* a-InGaZnO4 at a low density of 4.75 g/cm³, O atom (bonded to 2 In and 1 Zn; 3.56 Å from the defect) at interstitial H (charge +1; as a hydroxyl; nearest metals In at 2.6 Å, In at 2.6 Å, In at 3.0 Å, Ga at 3.0 Å and Zn at 3.3 Å): r²SCAN (remark: not checked against measurements; a learned potential made the glass; without the cell's charged background, about 0.2 eV higher per unit of positive charge; with the core hole its sign may differ) initial-state O 1s core-level shift (CLS) from the mean O binding energy in the defect-free film -0.26 eV, initial-state ΔBE(O 1s) vs. the same atom without the defect 0.11 eV